Calculated properties

the 1L WSSe (S side down)/In (001) interface was studied in r2SCAN+rVV10, where its energy per unit area to separate the interface into unrelaxed slabs equals 0.390 J m⁻², its interface distance d equals 3.20 Å, its WF of the contact equals 4.07 eV and its VL shift on addition of the two-dimensional layer equals -0.341 eV.

Within r2SCAN+rVV10 with HSE06 band edges, Fd-3m MgAl2O4(100) on I41/amd BaCu2O2(001), fit 2 is found to have a valence-band edge of MgAl2O4 above that of BaCu2O2 of -2.68 eV and a conduction-band edge of MgAl2O4 above that of BaCu2O2 of 2.00 eV.

Within r2SCAN+rVV10 with HSE06 band edges, F-43m GaAs(110) on Fm-3m PbSe(100) is found to have a valence-band edge of GaAs above that of PbSe of -0.236 eV and a conduction-band edge of GaAs above that of PbSe of 0.759 eV.

Within HSE06 + SOC, the AlAs0.8125P0.1875–AlP heterointerface on GaAs(001) is found to have a conduction-band edge of AlP above that of AlAs0.8125P0.1875 of -0.354 eV, a valence-band edge of AlAs0.8125P0.1875 above that of AlP of 0.281 eV, a theoretical Eg(AlAs0.8125P0.1875) of 1.96 eV and a theoretical Eg(AlP) of 1.89 eV.

Within r2SCAN+rVV10 with HSE06 band edges, orthorhombic SrSn (010) on a monoclinic SrGeO3 (100) substrate, lattice match 3 (remark: this method failed a lab check: a barrier's change between two metals on one substrate) is found to have an n-type Schottky barrier of 0.172 eV and a p-type Schottky barrier of 5.10 eV.

Within r2SCAN+rVV10, R-3m Th3N4(0001) on P-4m2 AlInP2(100) [zincblende (110)] is found to have a work of separation (WoS) of 1.66 J m⁻², a shortest nearest-neighbour distance across the interface of 1.81 Å and an interface dipole Δ of -1.71 eV.

Within r2SCAN+rVV10, tetragonal Rb2HgO2 (001) with a tetragonal AgAlS2 (101) overlayer is found to have a work of separation (WoS) of 0.313 J m⁻², a shortest nearest-neighbour distance across the interface of 2.21 Å and an interface dipole Δ of 1.82 eV.

the Ge (111)–Mo3Ge interface was studied in r2SCAN meta-GGA, where its interfacial energy γ equals 1.39 J m⁻².

F-43m BN(100) on Pmc21 InGaN2(100) [wurtzite (11-20)] was studied in r2SCAN+rVV10, where its work of separation (WoS) equals 2.56 J m⁻², its shortest nearest-neighbour distance across the interface equals 1.44 Å and its interface dipole Δ equals 0.695 eV.

Within r2SCAN with HSE06 band edges, the BeTe (001)–ErSb interface (remark: this method failed a lab check: a barrier's change between two contacts on one III–V crystal; this method failed a lab check: a barrier's change between two nitrides or other such compounds on Si or Ge; 4f levels left out) is found to have an n-type Schottky barrier of 2.03 eV and a p-type Schottky barrier of 0.381 eV.

Fm-3m Cu(111) on R-3c RhF3(0001), fit 3 was studied in r2SCAN+rVV10, where its shortest nearest-neighbour distance across the interface equals 1.93 Å and its interface dipole Δ equals -2.00 eV.

Within r2SCAN+rVV10, P63/mcm Ta5N6(0001) on Pbcn W2C(010), fit 2 is found to have a work of separation (WoS) of 3.11 J m⁻² and a shortest nearest-neighbour distance across the interface of 2.14 Å.

monoclinic Ga2O3 (100) with an orthorhombic SiSe2 (010) overlayer was studied in r2SCAN+rVV10, where its work of separation (WoS) equals 0.292 J m⁻², its shortest nearest-neighbour distance across the interface equals 3.02 Å and its interface dipole Δ equals -0.533 eV.

Within r2SCAN meta-GGA, the ZnTe (001)–ZrSi interface is found to have an interfacial energy γ of 0.807 J m⁻².

Within r2SCAN+rVV10, Fm-3m LaMg3(110) on Fm-3m TiN(100) is found to have a work of separation (WoS) of 1.61 J m⁻², a shortest nearest-neighbour distance across the interface of 2.16 Å and a Φ(LaMg3) − Φ(TiN) of 0.740 eV.

hexagonal AuSn (10-10) on an orthorhombic YCuS2 (100) substrate was studied in r2SCAN+rVV10 with HSE06 band edges (remark: this method failed a lab check: a barrier's change between two metals on one substrate), where its n-type Schottky barrier equals 1.02 eV and its p-type Schottky barrier equals 1.64 eV.

Within HSE06 + SOC, the In0.3125Ga0.6875As0.4375P0.5625–In0.125Al0.875As heterointerface on Al0.9375Ga0.0625As(001) is found to have a conduction-band edge of In0.125Al0.875As above that of In0.3125Ga0.6875As0.4375P0.5625 of 0.162 eV, a valence-band edge of In0.3125Ga0.6875As0.4375P0.5625 above that of In0.125Al0.875As of 0.196 eV, a theoretical Eg(In0.3125Ga0.6875As0.4375P0.5625) of 1.53 eV and a theoretical Eg(In0.125Al0.875As) of 1.89 eV.

Within r2SCAN+rVV10 with HSE06 band edges, Fm-3m Pd(111) on F-43m CdS(111)A (remark: this method failed a lab check: a barrier's change between two metals on one substrate) is found to have an n-type Schottky barrier of 1.00 eV and a p-type Schottky barrier of 1.11 eV. In the lab, Pd on CdS shows a Schottky barrier for electrons of 0.59 eV (298 K, chemically prepared surface, capacitance intercept).

CuAlTe2 (I-42d) was studied in an optimally tuned hybrid (PBE-based, with a spin-orbit correction), where its theoretical band gap indirectness (E_dir − Eg) from the optimally tuned hybrid equals 0.00 eV.

Within r2SCAN+rVV10, rhombohedral KTbS2 (10-14) with a face-centered cubic Au (110) overlayer is found to have a shortest nearest-neighbour distance across the interface of 2.44 Å and an interface dipole Δ of 1.73 eV.

Rh on InAlAs2(110) was studied in r2SCAN with HSE06 band edges (remark: this method failed a lab check: a barrier's change between two contacts on one III–V crystal; this method failed a lab check: a barrier's change between two nitrides or other such compounds on Si or Ge), where its n-type Schottky barrier equals 0.654 eV and its p-type Schottky barrier equals 0.707 eV.

Within r2SCAN+rVV10, Im-3m Nb(100) on Cmc21 Ca3Ti2O7(100) is found to have a shortest nearest-neighbour distance across the interface of 2.03 Å and an interface dipole Δ of 1.97 eV.

Within r2SCAN meta-GGA, Sc on Si(110) is found to have an interfacial energy γ of -2.18 J m⁻².

Within r2SCAN meta-GGA, B2 MnNi (Pm-3m) is found to have a modulus of elasticity in shear of 70 GPa and a modulus of elasticity of 183 GPa.